1. otherwise clean Ge (001)-2×1 surface with −1.5% in-plane lattice strain, reaction SiH3* → SiH2* + H* (decomposition of an adsorbed fragment; the group's H moves to a surface Ge atom that is two bonds from its site, and its Si atom bonds to a surface Ge atom that is two bonds from its site) at the two atoms of one dimer (Ge-SiH3 and Ge-H), 2.48 nm² simulation cell: r2SCAN+rVV10 (remark: a state with two lone dangling bonds may have a lower, spin-polarized form) length of the new H-Ge bond in the product 1.54 Å, length of the new Si-Ge bond in the product 2.45 Å